Simulation summary

HSE06 on r²SCAN geometries run on a-InGaZnO₄ at a low density of 5.53 g/cm³, In atom (bonded to 6 O at 2.11 to 2.23 Å), non-defective cell, melt-quench realization 3 (remark: such values missed their lab check, which had only other elements; a learned potential made the glass) finished: ¹¹⁵In nuclear quadrupole coupling constant (C_Q) = 207 MHz
LAK on r²SCAN geometries run on amorphous indium gallium zinc oxide with an atomic ratio of In:Ga:Zn = 2:1:1, In atom (bonded to 6 O; 3.91 Å from the defect) at an O vacancy (charge 0; the missing O was bonded to 1 In, 1 Ga and 1 Zn; nearest metals Zn at 1.5 Å, Ga at 1.7 Å, In at 2.1 Å, Ga at 2.9 Å and Zn at 3.5 Å) (remark: such values missed their lab check, which had only other elements; a learned potential made the glass) finished: ¹¹⁵In nuclear quadrupole coupling constant (C_Q) = 97 MHz
HSE06 on r²SCAN geometries run on amorphous indium gallium zinc oxide with an atomic ratio of In:Ga:Zn = 2:1:2, In atom (bonded to 6 O; 2.77 Å from the defect) at interstitial H (charge +1; as a hydroxyl; nearest metals In at 2.6 Å, Zn at 2.7 Å, In at 2.7 Å, In at 2.7 Å and In at 2.8 Å) (remark: such values missed their lab check, which had only other elements; a learned potential made the glass) finished: ¹¹⁵In nuclear quadrupole coupling constant (C_Q) = 199 MHz
r²SCAN run on amorphous In-Ga-Zn oxide (In:Ga:Zn = 5:1:6), In atom (bonded to 4 O at 2.04 to 2.18 Å), defect-free, quenched sample 3 (remark: such values missed their lab check, which had only other elements; a learned potential made the glass) finished: ¹¹⁵In nuclear quadrupole coupling constant (C_Q) = 342 MHz, asymmetry η_Q of the quadrupole coupling tensor = 0.09
r²SCAN run on a-InGaO (In:Ga = 1:2), In atom (bonded to 5 O; 3.02 Å from the defect) at interstitial H (charge -1; as H on metal; nearest metals In at 1.8 Å, In at 2.0 Å, Ga at 2.8 Å, In at 3.0 Å and In at 3.6 Å) (remark: such values missed their lab check, which had only other elements; a learned potential made the glass; usually not the lowest form at this charge; includes a lasting rearrangement of the glass) finished: ¹¹⁵In nuclear quadrupole coupling constant (C_Q) = 161 MHz, asymmetry η_Q of the quadrupole coupling tensor = 0.63
HSE06 on r²SCAN geometries run on a-InGaO (In:Ga = 3:1), In atom (bonded to 5 O; 3.77 Å from the defect) at an O vacancy holding two H (charge +2; as one H on metal and a hydroxyl; the missing O was bonded to 2 In and 2 Ga; nearest metals Ga at 2.0 Å, In at 2.2 Å, Ga at 2.2 Å, In at 2.7 Å and Ga at 3.4 Å) (remark: such values missed their lab check, which had only other elements; a learned potential made the glass; the sign means little, as η is near 1) finished: ¹¹⁵In nuclear quadrupole coupling constant (C_Q) = 227 MHz
r²SCAN with semicore states run on a-InGaO (In:Ga = 1:1), In atom (bonded to 5 O at 2.08 to 2.19 Å), non-defective cell, melt-quench realization 1 (remark: such values missed their lab check, which had only other elements; a learned potential made the glass) finished: ¹¹⁵In nuclear quadrupole coupling constant (C_Q) = 263 MHz
LAK on r²SCAN geometries run on amorphous indium gallium zinc oxide with an atomic ratio of In:Ga:Zn = 4:2:3, In atom (bonded to 5 O and 1 H; to 5 O without the defect; 1.92 Å from the defect) at an O vacancy holding one H (charge +1; as H on metal; the missing O was bonded to 3 In and 1 Zn; nearest metals In at 1.9 Å, Zn at 2.0 Å, In at 2.5 Å, In at 3.1 Å and Zn at 3.5 Å) (remark: such values missed their lab check, which had only other elements; a learned potential made the glass; the sign means little, as η is near 1) finished: ¹¹⁵In nuclear quadrupole coupling constant (C_Q) = -246 MHz
r²SCAN run on amorphous indium gallium zinc oxide with an atomic ratio of In:Ga:Zn = 4:1:1, In atom (bonded to 6 O; 2.16 Å from the defect) at an O vacancy (charge +2; the missing O was bonded to 2 In and 1 Ga; nearest metals In at 2.1 Å, In at 2.2 Å, Ga at 2.2 Å, In at 3.2 Å and In at 3.9 Å) (remark: such values missed their lab check, which had only other elements; a learned potential made the glass) finished: ¹¹⁵In nuclear quadrupole coupling constant (C_Q) = 203 MHz, asymmetry η_Q of the quadrupole coupling tensor = 0.68
HSE06 on r²SCAN geometries run on amorphous indium gallium zinc oxide with an atomic ratio of In:Ga:Zn = 3:1:1, In atom (bonded to 6 O; 2.58 Å from the defect) at interstitial H (charge -1; as a hydroxyl; nearest metals In at 2.6 Å, In at 2.6 Å, In at 3.2 Å, Ga at 3.3 Å and Zn at 3.7 Å) (remark: such values missed their lab check, which had only other elements; a learned potential made the glass; metals trap two of the electrons, and in HSE06 such forms are almost never as stable as charge +1) finished: ¹¹⁵In nuclear quadrupole coupling constant (C_Q) = 320 MHz
r²SCAN with semicore states run on amorphous In-Zn oxide (In:Zn = 5:1), In atom (bonded to 5 O at 2.06 to 2.22 Å), defect-free, quenched sample 2 (remark: such values missed their lab check, which had only other elements; a learned potential made the glass) finished: ¹¹⁵In nuclear quadrupole coupling constant (C_Q) = 144 MHz
r²SCAN run on amorphous In₂O₃ (a-In₂O₃), In atom (bonded to 5 O at 2.07 to 2.34 Å), non-defective cell, melt-quench realization 1 (remark: such values missed their lab check, which had only other elements; a learned potential made the glass) finished: ¹¹⁵In nuclear quadrupole coupling constant (C_Q) = -149 MHz, asymmetry η_Q of the quadrupole coupling tensor = 0.73
r²SCAN run on amorphous indium gallium zinc oxide with an atomic ratio of In:Ga:Zn = 10:1:1, In atom (bonded to 6 O; to 5 O without the defect; 3.09 Å from the defect) at interstitial H (charge -1; as a hydroxyl; nearest metals Ga at 2.4 Å, In at 2.4 Å, Zn at 2.6 Å, In at 2.8 Å and In at 3.1 Å) (remark: such values missed their lab check, which had only other elements; a learned potential made the glass; metals trap two of the electrons, and in HSE06 such forms are almost never as stable as charge +1; includes a lasting rearrangement of the glass) finished: ¹¹⁵In nuclear quadrupole coupling constant (C_Q) = -174 MHz, asymmetry η_Q of the quadrupole coupling tensor = 0.58
r²SCAN run on amorphous indium gallium zinc oxide with an atomic ratio of In:Ga:Zn = 2:2:1, In atom (bonded to 5 O at 2.01 to 2.31 Å), non-defective cell, melt-quench realization 4 (remark: such values missed their lab check, which had only other elements; a learned potential made the glass) finished: ¹¹⁵In nuclear quadrupole coupling constant (C_Q) = -355 MHz, asymmetry η_Q of the quadrupole coupling tensor = 0.24
r²SCAN run on amorphous indium gallium zinc oxide with an atomic ratio of In:Ga:Zn = 3:1:2, In atom (bonded to 5 O; 3.98 Å from the defect) at interstitial H (charge -1; as H on metal; nearest metals Zn at 1.8 Å, In at 1.9 Å, Zn at 2.5 Å, In at 2.7 Å and Ga at 3.3 Å) (remark: such values missed their lab check, which had only other elements; a learned potential made the glass; usually not the lowest form at this charge; includes a lasting rearrangement of the glass) finished: ¹¹⁵In nuclear quadrupole coupling constant (C_Q) = 180 MHz, asymmetry η_Q of the quadrupole coupling tensor = 0.82
HSE06 on r²SCAN geometries run on amorphous indium gallium zinc oxide with an atomic ratio of In:Ga:Zn = 1:3:6, In atom (bonded to 5 O at 2.11 to 2.24 Å), non-defective cell, melt-quench realization 3 (remark: such values missed their lab check, which had only other elements; a learned potential made the glass; the sign means little, as η is near 1) finished: ¹¹⁵In nuclear quadrupole coupling constant (C_Q) = -175 MHz
r²SCAN run on amorphous indium gallium zinc oxide with an atomic ratio of In:Ga:Zn = 1:2:1, In atom (bonded to 5 O; 3.97 Å from the defect) at interstitial H (charge -1; as H on metal; nearest metals Ga at 1.6 Å, Ga at 2.4 Å, Ga at 2.7 Å, Ga at 2.8 Å and Zn at 3.4 Å) (remark: such values missed their lab check, which had only other elements; a learned potential made the glass; usually not the lowest form at this charge) finished: ¹¹⁵In nuclear quadrupole coupling constant (C_Q) = -287 MHz, asymmetry η_Q of the quadrupole coupling tensor = 0.46
LAK on r²SCAN geometries run on amorphous indium gallium zinc oxide with an atomic ratio of In:Ga:Zn = 1:3:2, In atom (bonded to 5 O at 2.04 to 2.20 Å), non-defective cell, melt-quench realization 2 (remark: such values missed their lab check, which had only other elements; a learned potential made the glass) finished: ¹¹⁵In nuclear quadrupole coupling constant (C_Q) = -224 MHz
HSE06 on r²SCAN geometries run on amorphous indium gallium zinc oxide with an atomic ratio of In:Ga:Zn = 1:1:4, In atom (bonded to 5 O; 3.86 Å from the defect) at interstitial H (charge +1; as a hydroxyl; nearest metals Zn at 2.3 Å, Ga at 2.4 Å, Ga at 2.7 Å, Zn at 2.8 Å and Zn at 3.2 Å) (remark: such values missed their lab check, which had only other elements; a learned potential made the glass; includes a lasting rearrangement of the glass) finished: ¹¹⁵In nuclear quadrupole coupling constant (C_Q) = 176 MHz
HSE06 on r²SCAN geometries run on amorphous In-Zn oxide (In:Zn = 1:1), In atom (bonded to 6 O; to 5 O without the defect; 2.04 Å from the defect) at an O vacancy holding one H (charge +1; as H on metal; the missing O was bonded to 3 In and 1 Zn; nearest metals In at 2.0 Å, In at 2.3 Å, In at 2.5 Å, Zn at 2.6 Å and Zn at 2.6 Å) (remark: such values missed their lab check, which had only other elements; a learned potential made the glass) finished: ¹¹⁵In nuclear quadrupole coupling constant (C_Q) = -162 MHz
r²SCAN with semicore states run on amorphous In-Ga-Zn oxide (In:Ga:Zn = 2:1:3), In atom (bonded to 5 O at 2.09 to 2.18 Å) (the higher in coupling of 2 such), defect-free, quenched sample 2 (remark: such values missed their lab check, which had only other elements; a learned potential made the glass) finished: ¹¹⁵In nuclear quadrupole coupling constant (C_Q) = 244 MHz
r²SCAN run on amorphous indium gallium zinc oxide with an atomic ratio of In:Ga:Zn = 3:2:1, In atom (bonded to 5 O at 2.03 to 2.36 Å), non-defective cell, melt-quench realization 2 (remark: such values missed their lab check, which had only other elements; a learned potential made the glass) finished: ¹¹⁵In nuclear quadrupole coupling constant (C_Q) = -162 MHz, asymmetry η_Q of the quadrupole coupling tensor = 0.87
LAK on r²SCAN geometries run on amorphous In-Ga oxide (In:Ga = 2:1), In atom (bonded to 4 O and 1 H; to 6 O without the defect; 1.83 Å from the defect) at interstitial H (charge -1; as H on metal; nearest metals Ga at 1.8 Å, In at 1.8 Å, In at 2.9 Å, Ga at 3.0 Å and Ga at 3.3 Å) (remark: such values missed their lab check, which had only other elements; a learned potential made the glass; usually not the lowest form at this charge) finished: ¹¹⁵In nuclear quadrupole coupling constant (C_Q) = -190 MHz
r²SCAN run on amorphous In-Ga-Zn oxide (In:Ga:Zn = 5:1:3), In atom (bonded to 6 O; 2.79 Å from the defect) at interstitial H (charge +1; as a hydroxyl; nearest metals Zn at 2.4 Å, In at 2.5 Å, In at 2.8 Å, In at 3.0 Å and In at 3.1 Å) (remark: such values missed their lab check, which had only other elements; a learned potential made the glass) finished: ¹¹⁵In nuclear quadrupole coupling constant (C_Q) = 190 MHz, asymmetry η_Q of the quadrupole coupling tensor = 0.21